Computed values

| Crystal | Symmetry | Case | Method | Remark | Result |
|---|---|---|---|---|---|
| tetragonal Al$_2$Ni$_3$CuHf$_2$ | #115 | - | optB86b-vdW | - | mean density of states in a window of roughly ±0.2 eV centred on E$_F$ 0.619 states/eV per atom |
| TaNb5 | C2/m | - | LAK | - | mean density of states in a window of roughly ±0.2 eV centred on E$_F$ 1.327 states/eV per atom |
| tetragonal Ag$_5$Sc | #123 | - | PBEsol+SOC | - | mean density of states in a window of roughly ±0.2 eV centred on E$_F$ 0.427 states/eV per atom |
| tetragonal Mo$_5$W$_2$Nb | #139 | - | WC | - | mean density of states in a window of roughly ±0.2 eV centred on E$_F$ 0.537 states/eV per atom |
| orthorhombic PbSi$_4$C | #44 | -2.4% uniaxial strain along [010] | HSE06 | - | mean density of states in a window of roughly ±0.2 eV centred on E$_F$ 0.221 states/eV per atom; strain-induced change in total energy 4.457 meV/atom; σ (uniaxial, tension positive) -3.377 GPa |
| tetragonal Ru$_2$AlB$_2$ | #127 | - | vdW-DF3-opt2 | - | mean density of states in a window of roughly ±0.2 eV centred on E$_F$ 0.408 states/eV per atom |
| ZrTaC | R3m | - | mBEEF | - | mean density of states in a window of roughly ±0.2 eV centred on E$_F$ 0.614 states/eV per atom; average band velocity magnitude at E$_F$ 4.180 10⁵ m/s; Drude ħω_p (rms average over x, y and z) 4.649 eV; unscreened plasma energy in the basal plane 4.333 eV; Drude plasma energy ħω_p along the c axis 5.223 eV; direction-averaged resistivity scaling figure of merit (ρ$_{0λ}$) 10.84 10⁻¹⁶ Ω m² |
| tetragonal AlAu$_6$Zr | #123 | - | HSE06 | - | mean density of states in a window of roughly ±0.2 eV centred on E$_F$ 0.407 states/eV per atom |
| Ba2MgCu | R3m | - | LDA | - | mean density of states in a window of roughly ±0.2 eV centred on E$_F$ 0.853 states/eV per atom; average band velocity magnitude at E$_F$ 3.767 10⁵ m/s |
| orthorhombic ZnNi$_2$La$_2$ | #71 | - | HSE06 | - | mean density of states in a window of roughly ±0.2 eV centred on E$_F$ 0.543 states/eV per atom |
| cubic La$_4$O | #221 | -0.8% biaxial strain in the (110) plane | PBEsol | - | mean density of states in a window of roughly ±0.2 eV centred on E$_F$ 1.046 states/eV per atom; strain-induced change in total energy 1.241 meV/atom; average in-plane normal stress (+ tensile, − compressive) -0.929 GPa |
| ZrCuAg | P4/nmm | on the lattice of ZrPdAg | LDA | - | mean density of states in a window of roughly ±0.2 eV centred on E$_F$ 0.496 states/eV per atom |
| D019 Ir$_3$W | - | - | r2SCAN+rVV10 | doubtful | mean density of states in a window of roughly ±0.2 eV centred on E$_F$ 0.595 states/eV per atom |
| tetragonal AlZn$_2$Au$_4$ | #139 | - | PBEsol | - | mean density of states in a window of roughly ±0.2 eV centred on E$_F$ 0.291 states/eV per atom |
| tetragonal In$_2$Rh$_2$LaB | #123 | on the lattice of LaCo2In2B | LDA | - | mean density of states in a window of roughly ±0.2 eV centred on E$_F$ 0.866 states/eV per atom |
| tetragonal SnZn$_2$AuCa | #107 | - | PBEsol | - | mean density of states in a window of roughly ±0.2 eV centred on E$_F$ 0.425 states/eV per atom |
| Ba2CuN2 | I4/mmm | - | HSE06 | - | mean density of states in a window of roughly ±0.2 eV centred on E$_F$ 0.630 states/eV per atom |
| FeCrTa2 | Fm-3m, no. 225 | - | HSE06 | - | mean density of states in a window of roughly ±0.2 eV centred on E$_F$ 0.201 states/eV per atom; average band velocity magnitude at E$_F$ 5.182 10⁵ m/s |
| cubic TaFeF$_6$ | #225 | -2% uniaxial strain along [001] | TM | - | mean density of states in a window of roughly ±0.2 eV centred on E$_F$ 0.350 states/eV per atom; spin polarization around the Fermi energy -100 %; max. atomic spin moment m$_s$ 3.451 Bohr magnetons |
| cubic In$_2$PtLi | #225 | - | PBEsol | - | mean density of states in a window of roughly ±0.2 eV centred on E$_F$ 0.251 states/eV per atom; average band velocity magnitude at E$_F$ 10.83 10⁵ m/s; Drude ħω_p (rms average over x, y and z) 6.963 eV; direction-averaged resistivity scaling figure of merit (ρ$_{0λ}$) 11.86 10⁻¹⁶ Ω m² |
| Ti2PtSSe5 | P3m1 | at 4 GPa | r2SCAN+rVV10 | - | mean density of states in a window of roughly ±0.2 eV centred on E$_F$ 0.230 states/eV per atom |
| hexagonal Au$_4$PdSr | #187 | - | HISS+SOC | - | mean density of states in a window of roughly ±0.2 eV centred on E$_F$ 0.247 states/eV per atom |
| rhombohedral Al$_2$GaGe | #160 | - | LDA | - | mean density of states in a window of roughly ±0.2 eV centred on E$_F$ 0.263 states/eV per atom; average band velocity magnitude at E$_F$ 10.39 10⁵ m/s |
| orthorhombic PdMo$_4$ | #69 | - | HSE03 | - | mean density of states in a window of roughly ±0.2 eV centred on E$_F$ 0.609 states/eV per atom |